RhRbCs2O6 [Fm-3m, #225], +1% biaxial strain in the (001) plane / PBEsol (remark: doubtful: the average over energy may be far from the value at the Fermi level itself, and can even change the other way) / average DOS within approximately ±0.2 eV of the Fermi level: 1.402 states/eV per atom
Pd5Eu [F-43m, #216] / HSE06 / average DOS within approximately ±0.2 eV of the Fermi level: 0.728 states/eV per atom / degree of spin polarisation around EF: 30.43 % / largest on-site spin moment: 6.501 μB
PdIr3Sc2Si4 [P-4m2, #115] / LDA+U+SOC / average DOS within approximately ±0.2 eV of the Fermi level: 0.429 states/eV per atom
LaPd2Al2 [P4/nmm] / rev-vdW-DF2 / average DOS within approximately ±0.2 eV of the Fermi level: 0.728 states/eV per atom
Al3Fe2RhZr3 [P-62m, #189] / optPBE-vdW / average DOS within approximately ±0.2 eV of the Fermi level: 0.806 states/eV per atom
Ta4AuC2As [P-6m2], +0.8% biaxial strain in the (0001) plane / r2SCAN+rVV10 (remark: doubtful: the average over energy may be far from the value at the Fermi level itself, and can even change the other way) / average DOS within approximately ±0.2 eV of the Fermi level: 0.300 states/eV per atom
TaMoS2Se2 [P-6m2, #187] / SCAN / average DOS within approximately ±0.2 eV of the Fermi level: 0.475 states/eV per atom
TiBrI2 [Ama2, #40], +3% uniaxial strain along [010], other dimensions held / rVV10 (remark: doubtful: the k-mesh, or the interpolation on it, may be too coarse) / average DOS within approximately ±0.2 eV of the Fermi level: 0.982 states/eV per atom / degree of spin polarisation around EF: 53.37 % / largest on-site spin moment: 0.151 μB
ZnRuMnMo [F-43m, #216] / rVV10 / average DOS within approximately ±0.2 eV of the Fermi level: 0.815 states/eV per atom / average Fermi velocity: 2.327 10⁵ m/s / degree of spin polarisation around EF: -74.88 % / largest on-site spin moment: 0.968 μB
Mg5PdIn [P4/mmm] / GAM / average DOS within approximately ±0.2 eV of the Fermi level: 0.343 states/eV per atom
Ti3Se4Te2 [C2/m], on the lattice of Hf3Se4Te2 / OFR2 / average DOS within approximately ±0.2 eV of the Fermi level: 0.387 states/eV per atom
AlZnY [P63/mmc, #194] / HSE06 (remark: doubtful: the average over energy may be far from the value at the Fermi level itself, and can even change the other way) / average DOS within approximately ±0.2 eV of the Fermi level: 0.401 states/eV per atom
CoTaZrSi2 [I-4m2, #119] / MS0 / average DOS within approximately ±0.2 eV of the Fermi level: 0.470 states/eV per atom / degree of spin polarisation around EF: 1.01 % / largest on-site spin moment: 1.462 μB
PtNi3Al4 [Im-3m] / WC / average DOS within approximately ±0.2 eV of the Fermi level: 0.396 states/eV per atom
VNi2AgS4 [P-42m, #111], +2% biaxial strain in the (001) plane, other dimensions held / r²SCAN / average DOS within approximately ±0.2 eV of the Fermi level: 0.489 states/eV per atom / degree of spin polarisation around EF: -95.81 % / largest on-site spin moment: 0.742 μB
AuCu2Li [I-4m2], +1.6% biaxial strain in the (110) plane / HSE06 / average DOS within approximately ±0.2 eV of the Fermi level: 0.217 states/eV per atom / average Fermi velocity: 12.01 10⁵ m/s
Al5W2Ti [P4/mmm, #123], +0.5% uniaxial strain along [110] / r²SCAN / average DOS within approximately ±0.2 eV of the Fermi level: 0.548 states/eV per atom / strain energy per atom: 0.283 meV per atom / uniaxial stress (tension positive): 1.327 GPa
Hf3B4 [Immm], at 15 GPa / PBEsol (remark: doubtful: the average over energy may be far from the value at the Fermi level itself, and can even change the other way) / average DOS within approximately ±0.2 eV of the Fermi level: 0.374 states/eV per atom
Sn4AuAg2 [R-3m, #166], at 2.5 GPa / MS-PBEl / average DOS within approximately ±0.2 eV of the Fermi level: 0.414 states/eV per atom
Ir8Mn [I4/mmm, #139] / TM / average DOS within approximately ±0.2 eV of the Fermi level: 0.877 states/eV per atom / degree of spin polarisation around EF: 0.86 % / largest on-site spin moment: 2.723 μB
Ir2FeNb [P4/mmm, #123] / PBEsol / average DOS within approximately ±0.2 eV of the Fermi level: 0.729 states/eV per atom / average Fermi velocity: 4.238 10⁵ m/s / degree of spin polarisation around EF: -36.20 % / arithmetic mean of the Voigt and Reuss shear moduli: 173.9 GPa / aggregate Young's modulus Y (VRH): 434.7 GPa / elastic stiffness c11: 434.4 GPa
AuLa [Pm-3m, #221] / AM05 / average DOS within approximately ±0.2 eV of the Fermi level: 0.926 states/eV per atom / average Fermi velocity: 5.728 10⁵ m/s
GaWBr6 [F-43m, #216], on the lattice of WGaCl6 / SOGGA / average DOS within approximately ±0.2 eV of the Fermi level: 0.571 states/eV per atom
Rh3PtCo4 [R3m, #160], at 5 GPa / PBEsol / average DOS within approximately ±0.2 eV of the Fermi level: 1.240 states/eV per atom / degree of spin polarisation around EF: -16.83 % / largest on-site spin moment: 1.783 μB